First-principles data

Formula, Symmetry, Case, Functional, Remark, Result
"hydroxylated m-HfO2(-111) termination (per nm²: 2.3 terminal OH, 2.3 μ-OH, 2.3 H2O)", -, "O atom (bonded to Ru, and to Hf of the surface) of intact adsorbed RuO4, coverage 0.76 per nm²", r2SCAN on r2SCAN+rVV10 geometries, a bond of the surface opens, initial-state Bader charge of O (no core hole) -0.83 e
α-cristobalite SiO2(101) surface with 4.9 single silanol groups per nm², -, "O atom (in C4FeO4; bonded to C; O-C 1.15 Å; one of 2 alike) of the adsorbed product of the step Fe(CO)5 → Fe(CO)4* + CO, coverage 0.61 per nm²", r2SCAN on r2SCAN+rVV10 geometries, "the product may have lower forms; less sure, as electrons probably drifted into a level that the hole pulls down", atoms-in-molecules (AIM) charge on O with the core vacancy present and its charge counted -0.67 e; adsorbate Bader electron gain in the core-hole state (overstates charge transfer) 0.09
"chlorinated α-Al2O3(0001), with 5.1 terminal Cl and 5.1 bridging OH per nm²", -, "O atom (in C9H21O3Ti; bonded to C and Ti) of the adsorbed product of the step O-H* + Ti(OiPr)4 → O-Ti(OiPr)3* + iPrOH, coverage 0.73 per nm²", r2SCAN on r2SCAN+rVV10 geometries, the product may have lower forms, initial-state Bader charge of O (no core hole) -1.05 e; atoms-in-molecules (AIM) charge on O with the core vacancy present and its charge counted -0.67 e; adsorbate Bader electron gain in the core-hole state (overstates charge transfer) 0.27
hexagonal La2O3, P-3m1, "Al on La's site next to a vacancy of La, charge -3, atom: O with 1 Al at 1.78 Å and 3 La at 2.45 to 3.06 Å, 1.8 Å from the defect", r²SCAN, -, ground-state partial charge on oxygen from Bader analysis -1.52 e; O Bader charge variation ΔQ with respect to the perfect lattice -0.16 e
OH-terminated m-ZrO2(-111) (4.5 bridging OH nm⁻²), -, "surface O atom (bonded to Zr, and to B of the adsorbate; accepting an H bond from O; 0.3 Å above the adsorbate-free surface's top heavy atom) beside the adsorbed product of the step O-H* + BCl3 → O-BCl2* + HCl, coverage 0.75 per nm²", r2SCAN on r2SCAN+rVV10 geometries, the product may have lower forms, initial-state Bader charge of O (no core hole) -1.47 e; atoms-in-molecules (AIM) charge on O with the core vacancy present and its charge counted -0.86 e